Calculated properties

## ZrPt4S5Se5 (space group Cm), two-dimensional crystal, 1-layer slab
r²SCAN+D3(BJ)-ATM results
electron effective mass: 0.58 m₀